With r2SCAN+U shifted to the HSE06 gap, we obtain for Co2HAsO6 [P1] a calculated E$_{onset}$ − E$_{g}$ of 0.02 eV, a direct optical absorption onset E$_{onset}$ at 10 μm⁻¹ of 2.67 eV, a direct-transition absorption coefficient α(589 nm) of 0.00 per μm and an ideal solar conversion efficiency of a 0.5 micron thick PV cell without phonon-assisted absorption of 10.9 %.

With r2SCAN+U shifted to the HSE06 gap, we obtain for indium tungsten oxide (InWO$_{4}$) [No. 14] a calculated E$_{onset}$ − E$_{g}$ of 0.51 eV, a direct optical absorption onset E$_{onset}$ at 10 μm⁻¹ of 1.25 eV, a direct-transition absorption coefficient α(589 nm) of 1.8 per μm and an ideal solar conversion efficiency of a 0.5 micron thick PV cell without phonon-assisted absorption of 14.6 %.

With r2SCAN+U shifted to the HSE06 gap, we obtain for magnesium vanadium oxide (MgV$_{4}$O$_{8}$) [No. 5] a calculated E$_{onset}$ − E$_{g}$ of 0.13 eV, a direct optical absorption onset E$_{onset}$ at 10 μm⁻¹ of 2.18 eV, a direct-transition absorption coefficient α(589 nm) of 2.0 per μm and an ideal solar conversion efficiency of a 0.5 micron thick PV cell without phonon-assisted absorption of 19.2 %.

With r2SCAN+rVV10 shifted to the HSE06 gap, we obtain for barium platinum selenide (BaPt$_{2}$Se$_{3}$) [No. 92] a calculated E$_{onset}$ − E$_{g}$ of 0.38 eV, a direct optical absorption onset E$_{onset}$ at 10 μm⁻¹ of 2.62 eV, a direct-transition absorption coefficient α(589 nm) of 0.38 per μm and an ideal solar conversion efficiency of a 0.5 micron thick PV cell without phonon-assisted absorption of 15.7 %.

Calculations on strontium calcium telluride (SrCa$_{5}$Te$_{6}$) [No. 12] with r2SCAN shifted to the HSE06 gap with spin–orbit coupling yield a calculated E$_{onset}$ − E$_{g}$ of 1.06 eV, a direct optical absorption onset E$_{onset}$ at 10 μm⁻¹ of 3.35 eV, a direct-transition absorption coefficient α(589 nm) of 0.00 per μm and an ideal solar conversion efficiency of a 0.5 micron thick PV cell without phonon-assisted absorption of 2.4 %.

Calculations on copper manganese gallium sulfide (CuMnGaS$_{3}$) [No. 8] with r2SCAN shifted to the HSE06 gap yield a calculated E$_{onset}$ − E$_{g}$ of 0.19 eV, a direct optical absorption onset E$_{onset}$ at 10 μm⁻¹ of 3.01 eV, a direct-transition absorption coefficient α(589 nm) of 0.48 per μm and an ideal solar conversion efficiency of a 0.5 micron thick PV cell without phonon-assisted absorption of 17.3 %.

Calculations on tin iridium sulfide (SnIr$_{2}$S$_{5}$) [No. 10] with r2SCAN+rVV10 shifted to the HSE06 gap yield a calculated E$_{onset}$ − E$_{g}$ of 0.17 eV, a direct optical absorption onset E$_{onset}$ at 10 μm⁻¹ of 2.56 eV, a direct-transition absorption coefficient α(589 nm) of 2.6 per μm and an ideal solar conversion efficiency of a 0.5 micron thick PV cell without phonon-assisted absorption of 21.7 %.

Calculations on Br2 Cl4 Nb1 Tl2 [No. 12] with r2SCAN+rVV10 shifted to the HSE06 gap yield a calculated E$_{onset}$ − E$_{g}$ of 0.26 eV, a direct optical absorption onset E$_{onset}$ at 10 μm⁻¹ of 2.91 eV, a direct-transition absorption coefficient α(589 nm) of 0.024 per μm and an ideal solar conversion efficiency of a 0.5 micron thick PV cell without phonon-assisted absorption of 6.1 %.

With r2SCAN shifted to the HSE06 gap with spin–orbit coupling, we obtain for Zn3PAt3 [Pm] a calculated E$_{onset}$ − E$_{g}$ of 0.20 eV, a direct optical absorption onset E$_{onset}$ at 10 μm⁻¹ of 2.94 eV, a direct-transition absorption coefficient α(589 nm) of 4.0 per μm and an ideal solar conversion efficiency of a 0.5 micron thick PV cell without phonon-assisted absorption of 27.0 %.

Calculations on yttrium gold tin telluride (YAuSnTe$_{3}$) [No. 62] with r2SCAN+rVV10 shifted to the HSE06 gap yield a calculated E$_{onset}$ − E$_{g}$ of 0.49 eV, a direct optical absorption onset E$_{onset}$ at 10 μm⁻¹ of 1.68 eV, a direct-transition absorption coefficient α(589 nm) of 29 per μm and an ideal solar conversion efficiency of a 0.5 micron thick PV cell without phonon-assisted absorption of 19.2 %.

With r2SCAN shifted to the HSE06 gap, we obtain for strontium thorium neptunium nitride (Sr$_{3}$Th$_{3}$NpN$_{8}$) [No. 166] a calculated E$_{onset}$ − E$_{g}$ of 0.29 eV, a direct optical absorption onset E$_{onset}$ at 10 μm⁻¹ of 3.10 eV, a direct-transition absorption coefficient α(589 nm) of 0.00 per μm and an ideal solar conversion efficiency of a 0.5 micron thick PV cell without phonon-assisted absorption of 9.3 %.

With r2SCAN+rVV10 shifted to the HSE06 gap, we obtain for C10H12Cl2O4 [P21/c] a calculated E$_{onset}$ − E$_{g}$ of 0.00 eV, a direct optical absorption onset E$_{onset}$ at 10 μm⁻¹ of 3.52 eV, a direct-transition absorption coefficient α(589 nm) of 0.00 per μm and an ideal solar conversion efficiency of a 0.5 micron thick PV cell without phonon-assisted absorption of 1.2 %.

Calculations on As1 At1 Li6 S5 [No. 1] with r2SCAN shifted to the HSE06 gap with spin–orbit coupling yield a calculated E$_{onset}$ − E$_{g}$ of 1.32 eV, a direct optical absorption onset E$_{onset}$ at 10 μm⁻¹ of 4.08 eV, a direct-transition absorption coefficient α(589 nm) of 0.27 per μm and an ideal solar conversion efficiency of a 0.5 micron thick PV cell without phonon-assisted absorption of 6.3 %.

Calculations on Fe3O2(BO3) [Pbam] with r2SCAN+U shifted to the HSE06 gap yield a calculated E$_{onset}$ − E$_{g}$ of 0.00 eV, a direct optical absorption onset E$_{onset}$ at 10 μm⁻¹ of 1.80 eV, a direct-transition absorption coefficient α(589 nm) of 2.6 per μm and an ideal solar conversion efficiency of a 0.5 micron thick PV cell without phonon-assisted absorption of 26.4 %.

Calculations on KTaS4 [C2/c] with r2SCAN+rVV10 shifted to the HSE06 gap yield a calculated E$_{onset}$ − E$_{g}$ of 0.19 eV, a direct optical absorption onset E$_{onset}$ at 10 μm⁻¹ of 2.21 eV, a direct-transition absorption coefficient α(589 nm) of 6.0 per μm and an ideal solar conversion efficiency of a 0.5 micron thick PV cell without phonon-assisted absorption of 22.5 %.

With r2SCAN shifted to the HSE06 gap, we obtain for Ag1 As4 Bi6 O20 [No. 2] a calculated E$_{onset}$ − E$_{g}$ of 0.16 eV, a direct optical absorption onset E$_{onset}$ at 10 μm⁻¹ of 5.19 eV, a direct-transition absorption coefficient α(589 nm) of 3.1 per μm and an ideal solar conversion efficiency of a 0.5 micron thick PV cell without phonon-assisted absorption of 19.3 %.